DFT results

Calculations on trigonal Ti9InGa2N3 [#164] with vdW-DF-cx (remark: doubtful: it includes the strain energy of another functional's geometry) yield an enthalpy of mixing ΔH_mix from the Pm-3m end members Ti3InN and Ti3GaN of 3.607 meV per atom.